DFT results

an O vacancy near the interface of SiO2 on Si0.75Ge0.25(001) strained to Si, 2.0 Å into the amorphous SiO2 from interface 1, total charge 0, reaction: Si-Si + H2 → Si-H + H-Si; RPBE (remark: one path at one site in one model; may include a change elsewhere in the stack; the reactants have a lower arrangement; not checked against measurements); activation energy of the forward reaction 1.87 eV; energy difference between final and initial states, E$_f$ − E$_i$ -0.27 eV